{"compound": "tetragonal Pt5Fe4", "space_group": "I4/mmm", "method": "r²SCAN", "largest atomic magnetic moment [Bohr magnetons]": 3.31, "magnetisation μ0M [T]": 1.36, "absolute value of the spin polarization at EF [%]": 55, "magnetic energy difference ΔE = E_other − EFM (lowest-energy other order) [meV per magnetic atom]": 45}
{"compound": "(211) tetragonal SnHgAg2Te4 surface", "space_group": "I-42m", "method": "r²SCAN+rVV10", "E_surf [J/m²]": 0.40}